Q: What does HSE06 give for near-interface N_O plus H in an a-SiO₂/a-InGaZnO₄ stack (3.0 Å into the amorphous InGaZnO4 from interface 1) (remark: one site in one model; the passivant doesn't stay bonded at the defect; this method missed its lab check)?
A: The a_iso (14N, atom with the most spin, q = +1) is 24.0 MHz.